{"compound": "SrPbTi2O6", "space_group": "Pmm2", "system": "+1.5% shear strain between [001] and [100]", "method": "DFT-LDA", "remark": "doubtful", "direction-averaged hole mass mh (harmonic mean) [m0]": 1.423}
{"compound": "Ta₂LiKO₆", "space_group": "R3", "system": "-1.2% (0001) biaxial strain", "method": "rev-vdW-DF2", "remark": "doubtful", "direction-averaged hole mass mh (harmonic mean) [m0]": 1.825}
{"compound": "VReS4", "system": "sheet, -2% biaxial strain in its plane", "method": "BLYP", "remark": "doubtful", "direction-averaged hole mass mh (harmonic mean) [m0]": 1.596}
{"compound": "γ-CuI", "space_group": "F-43m", "system": "+2% biaxial strain in the (111) plane, other dimensions held", "method": "DFT (PBE)", "direction-averaged hole mass mh (harmonic mean) [m0]": 0.447, "strain energy [meV/atom]": 5.946, "average in-plane stress (tensile positive) [GPa]": 1.635, "experiment": "unstrained CuI (γ, F-43m): hole mass 1.4 m_e"}
{"compound": "ZrHf₂GeO₈", "space_group": "Cm", "method": "PBEsol+U", "remark": "doubtful", "direction-averaged hole mass mh (harmonic mean) [m0]": 5.222}
{"compound": "CdSe", "space_group": "P6₃mc", "method": "DFT (PBE)", "direction-averaged hole mass mh (harmonic mean) [m0]": 0.161, "experiment": "CdSe (wurtzite, P63mc): hole mass 0.63 m_e (density-of-states, valence band v1)"}